Computed values

compound & space group & theory & result \\
\hline
Ta$_{10}$Ga$_5$GeC$_2$(021) slab & Pmma & r²SCAN & specific surface energy 2.45 J m-2 \\
Cu2InSbS4 & Cm & r²SCAN+rVV10 & calculated density 4.86 g/cm^3; energy relative to the most stable decomposition products 28 meV per atom; cohesive energy per atom 3.71 eV atom⁻¹ \\
barium hexafluorostannate & R$\bar{3}$, rhombohedral & r²SCAN & clamped-ion permittivity ε$_∞$ computed with the r2SCAN functional 2.33 \\
CuSiO$_3$ & Pmma & r²SCAN+U & E$_{form}$ -2.16 eV atom⁻¹ \\